- CoPt8 in I4/mmm: r²SCAN maximum on-site magnetic moment 2.35 μB, magnetisation μ_0M 0.37 T, magnitude of the spin polarisation P at the Fermi energy 16 %, E(lowest non-FM order) − E(FM) 18 meV per magnetic atom
- scheelite gadolinium vanadate, (112)-oriented surface: r²SCAN surface energy γ 1.00 J/m2
- AgSbTe2 in R-3m, (10-14) surface: r2SCAN+rVV10 E_vac − E_F 4.38 eV
- monoclinic CuBSeS in Cc, no. 9: r2SCANh, of the electrons alone, at long wavelengths birefringence 0.101, refractive index 2.767
- hexagonal zirconium thallium carbide (Zr4TlC3) in P63/mmc, no. 194: r²SCAN magnetic moment 0.00 μB per atom
- tetragonal titanium tungsten nitride (Ti4WN4) in I4/m, no. 87: r²SCAN E_f -1.58 eV atom⁻¹
- monoclinic Ni3Cu4Zn intermetallic in C2/m, no. 12: r²SCAN E_f -0.02 eV atom⁻¹
- monoclinic Ca5Au4 intermetallic in P21/c, no. 14: r2SCAN+rVV10 elastic shear modulus 18 GPa, E-modulus 48 GPa
- tetragonal silver mercury aluminum telluride (AgHg2AlTe4) in I-42m, no. 121, temperature: 300, grain: 20, mass of: Hg, mass: 88.8: Boltzmann equation in r2SCAN, with Hg's mass set to 88.8 wave-like tunneling fraction of the lattice thermal conductivity at 300 K from the Boltzmann transport equation in r2SCAN with the mass of one element altered 11.47 %, four-phonon scattering fraction for heat-carrying modes at 300 K from the Boltzmann transport equation with r2SCAN and an altered atomic mass for one element 37.2 %, phonon mean free path at 50% cumulative lattice thermal conductivity at 300 K (BTE, r2SCAN, one element's mass changed) 40.8 nm, κ_ph,a (300 K, r2SCAN BTE, modified mass for one atomic species) 0.99 W/(m K), κ_l,b (300 K, BTE, r2SCAN, mass substitution on one element) 0.99 W/(m K), phonon thermal conductivity in the c direction at 300 K from the BTE with r2SCAN force constants and one element assigned a different mass 0.93 W/(m K)
- orthorhombic sodium silver cadmium fluoride (NaAgCd2F6) in Pmc21, no. 26: TASK calculated electronic band gap 3.39 eV
- Ba2YTaO6 in Fm-3m: r2SCAN with the gap of HSE06, with independent particles highest principal refractive index n_max (450 nm) 2.08
- orthorhombic Pd2SnBi intermetallic in Pmmn, no. 59: r2SCAN+rVV10 elastic shear modulus 26 GPa, E-modulus 73 GPa
- cubic strontium palladium oxide (SrPd3O4) in Pm-3n, no. 223: r²SCAN elastic shear modulus 71 GPa, E-modulus 187 GPa
- RuMo2Se4 in P-1: G₀W₀@r2SCAN (with r2SCAN's spin-orbit coupling added) smallest direct bandgap in single-shot GW (G₀W₀) with spin–orbit effects 0.98 eV, calculated G0W0+SOC direct–fundamental gap difference 0.00 eV
- cubic Sc4PtAl intermetallic in F-43m, no. 216, compare: mixture: LDA LDA equilibrium volume 19.99 Å3/atom, LDA formation energy -0.659 eV atom⁻¹, LDA max. site moment 0.00 μB
- tetragonal Ti2NbBi intermetallic in P42/mmc, no. 131: r2SCAN+rVV10 D_calc 8.84 g/cm^3, cohesive energy 4.92 eV atom⁻¹, density of states at the Fermi level 0.76 per eV per atom
- RuSi4P4 in P1: r²SCAN lattice thermal conductivity along the most conductive direction at 300 K (BTE, r2SCAN) 43.59 W/(m K)
- tetragonal Mg5SbI4 in I4/m, no. 87: r2SCAN+rVV10 magnetic moment 0.00 μB per atom
- monoclinic YScO4 in P21/m, no. 11: HSE06 E_f -3.01 eV atom⁻¹
- tetragonal indium aluminum arsenide (In2AlAs3) in I-4m2, no. 119: r2SCAN+rVV10 with the gap of HSE06, with independent particles optical constant k of the film at 193 nm 2.67, n_film(193 nm) 1.47
- DyPaO4 in P4/mmm: r²SCAN incompressibility 215 GPa
- Hf2InN in P63/mmc, (20-21) surface: r²SCAN surface energy γ 1.63 J/m2
- rock salt scandium bismuthide in Fm-3m, no. 225, gap: HSE06: r2SCAN, with independent particles thickness needed to block 193 nm light to OD 3 57 nm, n_film(193 nm) 1.31, optical constant k of the film at 193 nm 1.95
- orthorhombic BaNb2O6 (barium metaniobate) in Pmma, no. 51, (301)-oriented surface: r²SCAN (remark: may be polar) surface energy γ 0.95 J/m2